1. Sn₂InAg₃ (space group Cmcm, no. 63): r²SCAN average QTAIM atomic volume of Ag 21.0 Å^3, average QTAIM atomic volume of In 22.4 Å^3, average QTAIM atomic volume of Sn 24.8 Å^3